Task: estimate the r2SCAN result for Mo4InGeC2 [P-6m2].
Answer: basal-plane ρe-ph at 300 K 29.85 μΩ-cm, c-axis ρe-ph at 300 K 158.4 μΩ-cm, electron-phonon coupling constant λ 0.748 and conduction-electron mean free path at 300 K 2.967 nm

Q: What does PBEsol give for LaAu4ZnIn [I-4m2] (on the lattice of SrAu4ZnIn)?
A: The basal-plane ρe-ph at 300 K is 23.77 μΩ-cm, the c-axis ρe-ph at 300 K is 28.56 μΩ-cm, the electron-phonon coupling constant λ is 0.487 and the conduction-electron mean free path at 300 K is 6.464 nm.